Q: What does HSE06 give for FePb (space group P6/mmm)?
A: The average volume per atom is 21.5 Å³ per atom.